Computed values

[DFT (r2SCAN)] CdHg2S3 in I-4m2, neutral Hg vacancy, 30-atom cell (remark: doubtful: the moment doesn't fit the electron count, so bands are partly filled on this k-mesh): net μ_spin per cell = 0.862 μB, largest local magnetic moment (spin contribution) = 0.076 μB